Simulation summary

Pb5C4Ge (space group R3m, no. 160) by SCAN -> average DOS within approximately ±0.2 eV of the Fermi level 0.175 states/eV per atom
NbMoPt2 (space group Pm), +1% biaxial strain in the (001) plane by DFT-r2SCAN -> average DOS within approximately ±0.2 eV of the Fermi level 0.826 states/eV per atom, strain energy per atom 3.532 meV/atom, half-trace of the in-plane stress tensor (compression negative) 3.806 GPa
MoP (space group P63/mmc), started as P63/mmc by DFT-PBEsol -> unit-cell edge length a 3.202 Å, cell length c 12.73 Å, ρ_calc 7.455 g/cm³, average nearest-neighbor distance ⟨dNN⟩ 2.436 Å, d_min(Mo–any atom) 2.432 Å; vs experiment: MoP (P-6m2): density = 7.34 g/cm³
Hf2Zr3N5 (space group C2/m) by PET-OMat-S (machine-learned potential) -> isotropic shear modulus μ (Hill approximation) 132.2 GPa, Young's modulus E in the Hill approximation 335.6 GPa, Poisson's ratio (Voigt–Reuss–Hill average) 0.269, longitudinal sound speed in the polycrystalline material 6.558 km/s, transverse acoustic velocity vT in polycrystalline form 3.685 km/s, ΘD (elastic) 533.9 K